Q: What does a mean-field microkinetic model on rev-vdW-DF2 (worse than guessing on published processes) give for thermal ALD of TiAl on Al-terminated γ-TiAl(110) from Ti(N(CH3)2)2Cl2, then AlCl3, then H2 (doses: 10 Pa for 2 s then 100 Pa for 10 s then 100 Pa for 10 s, with 5 s purges) (remark: this model missed its lab check; growth from the precursor alone may be false; the model has no sink for the precursor's carbon, so any that stays limits growth; saturation is unsure, as dense layers rebuild the surface; no growth of TiAl, with solid TiCl2 favoured; that may be false, as this functional puts deposition too far uphill; not yet steady)?
A: The net Al growth per cycle at 100 °C is 0.0075 atoms/nm² and the net Ti growth per cycle at 100 °C is -0.0059 atoms/nm².

Task: estimate the a mean-field microkinetic model on optB88-vdW//rev-vdW-DF2 (worse than guessing on published processes) result for thermal ALD of RhAl on Al/Rh-terminated RhAl(110) from RhCp(CO)2, then AlH(CH3)2 (doses: 10 Pa for 2 s then 100 Pa for 10 s, with 5 s purges) (remark: this model missed its lab check; the model has no sink for the precursor's carbon, so any that stays limits growth; the cycles deposit an excess of the co-reactant's metal, off the film's composition, with solid C favoured; the co-reactant alone keeps depositing its own metal).
Answer: net Al growth per cycle at 400 °C 1100 atoms/nm² and net Rh growth per cycle at 400 °C 1.2 atoms/nm²

Q: What does a mean-field microkinetic model on r2SCAN+rVV10//rev-vdW-DF2 (worse than guessing on published processes) give for thermal ALD of CuAl2 on Al-terminated θ-CuAl2(001) from Cu(hfac)(vtms), then Al(CH3)3 (doses: 10 Pa for 2 s then 100 Pa for 10 s, with 5 s purges, hfac: hexafluoroacetylacetonate, vtms: vinyltrimethylsilane, SiC5H12) (remark: this model missed its lab check; the model has no sink for the precursor's carbon, so any that stays limits growth; saturation is unsure, as dense layers rebuild the surface; the cycles deposit an excess of the co-reactant's metal, with solid C favoured; the co-reactant alone keeps depositing its own metal)?
A: The net Al growth per cycle at 400 °C is 69 atoms/nm² and the net Cu growth per cycle at 400 °C is 0.00 atoms/nm².

Q: What does a mean-field microkinetic model on rev-vdW-DF2 (worse than guessing on published processes) give for thermally activated atomic layer deposition of Al$_{3}$Ti on the Al termination of Al$_{3}$Ti(110) by successive exposures to Ti[CH$_{3}$CH(CH$_{3}$)O]4, AlI$_{3}$ and then H$_{2}$ (doses: 10 Pa for 2 s then 100 Pa for 10 s then 100 Pa for 10 s, with 5 s purges) (remark: this model missed its lab check; the model has no sink for the precursor's carbon, so any that stays limits growth; saturation is unsure, as dense layers rebuild the surface; no growth of Al3Ti, with solid TiC favoured; that may be false, as this functional puts deposition too far uphill; not yet steady)?
A: The net Al growth per cycle at 100 °C is 0.00 atoms/nm² and the net Ti growth per cycle at 100 °C is 0.015 atoms/nm².